Calculated properties

DFT-PBEsol predicts that NaSr<sub>2</sub>CrO<sub>4</sub>(SO<sub>4</sub>)(OH) (space group P3<sub>1</sub>21, no. 152) has a net magnetic moment μ of 0.00 μ_B/atom. DFT-r2SCAN predicts that CaTa<sub>2</sub>O<sub>6</sub> (space group P-31m, no. 162) has a compression modulus of 115 GPa. DFT-r2SCAN predicts that Ag<sub>3</sub>InF<sub>6</sub> (space group P-31c, no. 163) has a r2SCAN electronic dielectric constant of 3.09. DFT-r2SCAN predicts that Sc4N3H3 (space group P-3m1) has a net magnetic moment μ of 0.00 μ_B/atom. DFT-r2SCAN predicts that Pt<sub>3</sub>Si(011) (space group Pnma, no. 62) has a surface energy γ of 1.51 J/m^2. DFT-r2SCAN gives Ba<sub>3</sub>MgSn<sub>3</sub> (space group Pmmn, no. 59) a ΔH<sub>f</sub> of -0.77 eV/atom. HSEsol predicts that GdAg<sub>4</sub>Cu<sub>4</sub>In<sub>3</sub>Ga<sub>4</sub>Se<sub>16</sub> (space group P-4, no. 81) has a theoretical density of 5.79 g/cm³ and an energy above the convex hull of competing phases of 39 meV per atom. DFT-r2SCAN predicts that La<sub>23</sub>TcO<sub>24</sub>(O<sub>2</sub>)<sub>12</sub> (space group Pm, no. 6) (remark: the magnetic order is undecided) has a largest atomic magnetic moment of 2.30 Bohr magnetons, a μ<sub>0M</sub> of 0.04 T and an energy advantage of parallel spin alignment over the best alternative arrangement of -1 meV per magnetic atom. DFT-r2SCAN gives La<sub>2</sub>BN<sub>3</sub>(101) (space group P2<sub>1</sub>/c, no. 14) (remark: perhaps lowered by a distortion) a surface energy γ of 0.79 J/m^2. DFT-HSE06 predicts that GdAg<sub>15</sub>Hg<sub>8</sub>CdGe<sub>7</sub>Te<sub>16</sub>Se<sub>16</sub> (space group P1, no. 1) has a calculated smallest direct band-gap energy E<sub>g</sub>,dir of 0.71 eV. r²SCANh predicts that Rb4La4Ta6ReSbO28 (space group P1) has a calculated SOC-corrected band gap of 1.64 eV, a theoretical density of 6.80 g/cm³ and an energy above the convex hull of competing phases of 44 meV per atom. DFT-r2SCAN gives Zr<sub>4</sub>Hg<sub>2</sub>C<sub>3</sub> (space group P-3m1, no. 164) a modulus of rigidity of 66 GPa and a Young's modulus E of 170 GPa. DFT-r2SCAN gives Zn<sub>2</sub>Be<sub>2</sub>TeSe<sub>3</sub> (space group Pc, no. 7) a ΔH<sub>f</sub> of -0.77 eV/atom. DFT-r2SCAN predicts that BaHgSe<sub>2</sub>(010) (space group Pca2<sub>1</sub>, no. 29) has an ionization potential of 6.09 eV. r²SCAN+rVV10 predicts that CrGeTe3 (space group R-3) has a Wulff shape elongation of 1, a flatness of the Wulff polyhedron of 3.77, a fraction of the Wulff shape covered by the predominant {hkl} family of 59 %, an average surface energy of the equilibrium crystal shape of 0.33 J/m^2, an E<sub>f</sub> of a 5 nm nanoparticle of -0.204 eV/atom and an equilibrium morphology sphericity of 0.71. DFT-r2SCAN predicts that Hf3TaIn2B6 (space group P3m1) has a net magnetic moment μ of 0.00 μ_B/atom.